First-principles data

Q: What does HISS give for an O vacancy plus N close to the interface between HfO2 and the (0001) face of GaN (GaN(0001)/a-HfO2, Ga face, interface 1, distance 0.8 Å into a-HfO2) (remark: one site in one model; includes a wider rearrangement of the stack; a lower structure may be missing; not checked against measurements)?
A: The final-minus-initial energy of the passivation reaction, exchanging atoms with molecular N2, at EF = Ev + Eg/2 of GaN is -0.10 eV and the passivation energy ΔE_pass with NH3 as precursor and 3/2 H2 as by-product (negative = exothermic), EF at midgap of GaN is 1.13 eV.

Task: estimate the HISS result for O vacancy with added N near the amorphous HfO2/amorphous In2O3 interface (depth in a-HfO2 = 2.0 Å, relative to interface 1) (remark: one site in one model; a lower state of another sort isn't counted; a lower structure may be missing; the defect moves or rebonds away from this site; includes a wider rearrangement of the stack; not checked against measurements).
Answer: ΔE of the passivation reaction with N2 molecules as reference, EF = midgap of a-In2O3 (ΔE < 0 exothermic) 0.01 eV and DFT reaction energy of NH3 passivation with 3/2 H2 by-product, EF at mid-gap in amorphous In2O3 (negative values exothermic) 1.23 eV

Task: estimate the HISS result for O vacancy with added N near the amorphous ZrO2/amorphous Al2O3 interface (depth in a-Al2O3 = 0.1 Å, relative to interface 1) (remark: one site in one model; the defect moves or rebonds away from this site; a lower structure may be missing; not checked against measurements).
Answer: ΔE of the passivation reaction with N2 molecules as reference, EF = midgap of a-ZrO2 (ΔE < 0 exothermic) 3.13 eV and DFT reaction energy of NH3 passivation with 3/2 H2 by-product, EF at mid-gap in amorphous ZrO2 (negative values exothermic) 4.36 eV